Calculated properties

## Sc2Ge2Se5 (space group Cm)
HSE06 hybrid DFT results
computed maximum bandgap in the neighbourhood of the Fermi energy: 1.425 eV
computed electronic gap between occupied and empty levels: 1.425 eV

## CoPd2 intermetallic (space group C2/m), (001) facet, film thickness 5.9 Å
HSE06 hybrid DFT results
WF: 4.46 eV